Computed values

orthorhombic Y₂Rh₃Ga₉ (space group Cmcm, No. 63)
functional: DFT (r2SCAN)
formation energy: -0.77 eV per atom

orthorhombic Rb₂Pt₃Se₄ (space group Fmmm, No. 69)
functional: r²SCAN with spin–orbit coupling
valence spin splitting: 0.00 meV
valence spin splitting coefficient α: 0.00 eV Å
conduction spin splitting: 0.00 meV
conduction spin splitting coefficient α: 0.00 eV Å

orthorhombic SrZn(CN₂)₂ (space group Cmcm, No. 63)
functional: DFT (r2SCAN)
mean Bader charge (Sr): 1.64 e
mean Bader charge (Zn): 1.25 e
mean Bader charge (C): 1.77 e
mean Bader charge (N): -1.61 e

MgHgBr4 (space group R-3m)
functional: r²SCAN+rVV10 shifted to the HSE06 gap
refractive index at long wavelengths: 2.03
electronic permittivity: 4.12
refractive index at 589 nm: 2.10
birefringence at long wavelengths: 0.017
birefringence at 589 nm: 0.019
Abbe number: 19

HfZrRh (space group P4/nmm)
functional: DFT (r2SCAN)
mean Bader basin volume (Hf): 16.5 Å³
mean Bader basin volume (Zr): 16.7 Å³
mean Bader basin volume (Rh): 22.5 Å³

Y2IrPtC (space group P4/mmm)
functional: DFT (r2SCAN)
mean Bader basin volume (Y): 14.4 Å³
mean Bader basin volume (Ir): 23.1 Å³
mean Bader basin volume (Pt): 30.5 Å³
mean Bader basin volume (C): 11.5 Å³

rhombohedral Y₄MgPdZn₂ (space group R3̄m, No. 166)
functional: DFT (r2SCAN)
volume: 23.3 Å³ per atom

triclinic Ti₄VO₈ (space group P1, No. 1)
functional: r²SCAN+U
hole mass (at 8° from [101]): 3.0 m_e
hole mass (at 9° from [011]): 8.9 m_e